DFT results

## anatase (TiO2), Ti vacancy (V_Ti), charge 0, spin 1, about C1 symmetry
PBEsol on HSE06 geometries results
remark: the state is in doubt
net spin on all the O atoms: 1.98 electrons
net spin on all the Ti atoms: 0.02 electrons

## cobalt silicide (CoSi) in P213, randomly distributed P_Si substitutional defects, 12.0 per 100 lattice sites, or 24% of the Si sites
PBEsol results
density: 6.93 g/cm³
volume change from the perfect crystal with as many sites (uncertain by 0.5 points or more): -0.4 %